(11-20)-oriented Ru3CuAl2 surface (P-3m1), slab thickness = 8.4 Å by DFT (r2SCAN) -> electronic density of states near the Fermi level (within about 0.2 eV) 1.023 states/eV per atom
Ti2NAs (R3m), (11-20) surface, 6.3 Å film by DFT-PBEsol -> electronic density of states near the Fermi level (within about 0.2 eV) 0.575 states/eV per atom
(10-10)-oriented SrIn5 surface (P6/mmm), slab thickness = 13.4 Å by DFT (LDA) -> electronic density of states near the Fermi level (within about 0.2 eV) 0.670 states/eV per atom
SrCaAg (C2/m), (110) surface, 8.1 Å film by DFT (LDA) -> electronic density of states near the Fermi level (within about 0.2 eV) 0.662 states/eV per atom
BaScAu (P4/nmm) by DFT (r2SCAN) -> electronic density of states near the Fermi level (within about 0.2 eV) 1.523 states/eV per atom
LaNi2BiSb (P4/nmm) by DFT (r2SCAN) -> electronic density of states near the Fermi level (within about 0.2 eV) 0.473 states/eV per atom
(100)-oriented Mg7Sn surface (I4/mmm), slab thickness = 6.7 Å by optB88-vdW -> electronic density of states near the Fermi level (within about 0.2 eV) 0.511 states/eV per atom
Y3Ni2CuAl3 (P-62m) by DFT (LDA) -> electronic density of states near the Fermi level (within about 0.2 eV) 0.664 states/eV per atom